Calculated properties

Within r²SCAN+rVV10, Sn4SeS3C4N4F4 in Pm is found to have an enthalpy of mixing ΔH_mix from the Pnma end members SnSCNF and SnSeCNF of 0.042 meV/atom.

Sn2SeSC2N2F2 in Pmn2_1 was studied in rev-vdW-DF2, where its enthalpy of mixing ΔH_mix from the Pnma end members SnSCNF and SnSeCNF equals 0.342 meV/atom.